Calculated properties

a-InGaZnO₄ at a low density of 4.75 g/cm³, Ga atom (bonded to 4 O at 1.83 to 1.87 Å) (the higher in coupling of 2 such), pristine structure from quench run 6; HSE06 on r2SCAN geometries (remark: such values missed their lab check; a learned potential made the glass); ⁷¹Ga C_Q 17.6 MHz
amorphous In-Ga-O with In:Ga = 1:1, Ga atom (bonded to 4 O; 2.34 Å from the defect) at interstitial H (charge -1; as H on metal; nearest metals In at 1.8 Å, Ga at 2.3 Å, Ga at 2.9 Å, In at 3.0 Å and Ga at 3.2 Å); LAK on r2SCAN geometries (remark: such values missed their lab check; a learned potential made the glass; usually not the lowest form at this charge); ⁷¹Ga C_Q -24.7 MHz
amorphous In-Ga-Zn oxide (In:Ga:Zn = 2:1:1), Ga atom (bonded to 4 O; 3.00 Å from the defect) at interstitial H (charge -1; as H on metal; nearest metals In at 1.7 Å, Zn at 2.3 Å, Ga at 3.0 Å, In at 3.4 Å and In at 3.4 Å); HSE06 on r2SCAN geometries (remark: such values missed their lab check; a learned potential made the glass; usually not the lowest form at this charge); ⁷¹Ga C_Q 13.7 MHz
amorphous In-Ga-O with In:Ga = 1:2, Ga atom (bonded to 5 O; 2.84 Å from the defect) at interstitial H (charge -1; as H on metal; nearest metals In at 1.8 Å, In at 2.0 Å, Ga at 2.8 Å, In at 3.0 Å and In at 3.6 Å); LAK on r2SCAN geometries (remark: such values missed their lab check; a learned potential made the glass; usually not the lowest form at this charge; includes a lasting rearrangement of the glass; the sign means little, as η is near 1); ⁷¹Ga C_Q 16.9 MHz
amorphous Ga2O3, Ga atom (bonded to 4 O; 3.76 Å from the defect) at interstitial H (charge -1; as a hydroxyl; nearest metals Ga at 2.4 Å, Ga at 2.7 Å, Ga at 2.8 Å, Ga at 2.9 Å and Ga at 3.1 Å); DFT (r2SCAN) (remark: such values missed their lab check; a learned potential made the glass; metals trap two of the electrons, and in HSE06 such forms are almost never as stable as charge +1); ⁷¹Ga C_Q -14.7 MHz; η_Q 0.47
amorphous In-Ga-Zn oxide (In:Ga:Zn = 1:1:2), Ga atom (bonded to 4 O at 1.75 to 1.94 Å), defect-free, quenched sample 6; DFT (r2SCAN) (remark: such values missed their lab check; a learned potential made the glass); ⁷¹Ga C_Q -33.4 MHz; η_Q 0.57
amorphous In-Ga-Zn oxide (In:Ga:Zn = 3:1:2), Ga atom (bonded to 4 O; 3.75 Å from the defect) at interstitial H (charge -1; as H on metal; nearest metals In at 1.7 Å, In at 3.1 Å, In at 3.3 Å, Ga at 3.6 Å and Zn at 3.7 Å); DFT (r2SCAN) (remark: such values missed their lab check; a learned potential made the glass; usually not the lowest form at this charge); ⁷¹Ga C_Q 10.1 MHz; η_Q 0.57
amorphous oxide with a metal composition of In:Ga:Zn = 1:3:2, Ga atom (bonded to 4 O at 1.81 to 1.87 Å), pristine structure from quench run 2; DFT (r2SCAN) (remark: such values missed their lab check; a learned potential made the glass); ⁷¹Ga C_Q 14.3 MHz; η_Q 0.23